Calculated properties

* TlY(TeO3)2 (space group P21/c): hybrid DFT (HSE06) computed min. direct gap 4.02 eV
* Br₃KLi₂ (space group Cmc2₁): hybrid DFT (HSE06) computed min. direct gap 5.59 eV
* LuAgS2 (space group I41md): hybrid DFT (HSE06) computed min. direct gap 3.15 eV, ρ_calc 6.75 g cm⁻³, decomposition energy (negative if stable) 28 meV atom⁻¹
* BaBiO₆SrTa (space group P2₁): hybrid DFT (HSE06) computed min. direct gap 4.05 eV, computed Eg (with SOC) 3.50 eV, ρ_calc 7.69 g cm⁻³, decomposition energy (negative if stable) 35 meV atom⁻¹
* B₃FrO₅ (space group C2/c): DFT (r2SCAN) computed min. direct gap 6.00 eV
* LuCl₃ (lutetium(III) chloride) (space group Cmcm): hybrid DFT (HSE06) computed min. direct gap 5.19 eV
* BrHgLuSe (space group Cmcm): hybrid DFT (HSE06) computed min. direct gap 1.49 eV
* PbSO₄ (lead(II) sulfate) (space group I4₁/a): hybrid DFT (HSE06) computed min. direct gap 5.52 eV
* 9R-barium germanate: DFT (r2SCAN) computed min. direct gap 2.80 eV
* CuF₄Li (space group I4/mcm): hybrid DFT (HSE06) computed min. direct gap 3.72 eV
* NH4BI4 (space group I41/a): DFT (r2SCAN) computed min. direct gap 2.94 eV
* Sc₂Se₃ (scandium(III) selenide) (space group Fddd): DFT (r2SCAN) computed min. direct gap 1.00 eV; vs experimental value: band gap = 2.13 eV
* Br₂CY₂ (space group P3̄m1): HSE06+D3 computed min. direct gap 1.61 eV, ρ_calc 5.10 g cm⁻³
* NaAgSn2Te3 (space group R3m): hybrid DFT (HSE06) computed min. direct gap 0.92 eV
* Ca₂NH (calcium nitride hydride) (space group R3̄m): hybrid DFT (HSE06) computed min. direct gap 2.94 eV
* AsBiCs₂Sr₂ (space group P4mm): hybrid DFT (HSE06) computed min. direct gap 1.53 eV
* Ba₂NaNb₃O₁₀ (space group I4̄m2): hybrid DFT (HSE06) computed min. direct gap 3.20 eV
* CaGeTe₂ (space group P4/mmm): r2SCAN+rVV10 computed min. direct gap 0.74 eV
* CuLaP₂Zn (space group P3m1): hybrid DFT (HSE06) computed min. direct gap 1.34 eV
* Sr2AlSbO6 (space group I4/m): hybrid DFT (HSE06) computed min. direct gap 4.28 eV, ρ_calc 5.97 g cm⁻³
* BaNaO₉V₃ (space group P6̄c2): hybrid DFT (HSE06) computed min. direct gap 4.63 eV
* LiSr2NTe (space group P4/mmm): hybrid DFT (HSE06) computed min. direct gap 0.95 eV, ρ_calc 4.55 g cm⁻³, decomposition energy (negative if stable) 40 meV atom⁻¹
* GeTe₄Th (space group Cmc2₁): hybrid DFT (HSE06) computed min. direct gap 1.14 eV
* beta-magnesium diphosphate: hybrid DFT (HSE06) computed min. direct gap 7.76 eV, ρ_calc 3.14 g cm⁻³, decomposition energy (negative if stable) 6 meV atom⁻¹; vs experimental value: Mg2P2O7 (monoclinic, P21/c): density = 3.058 g/cm³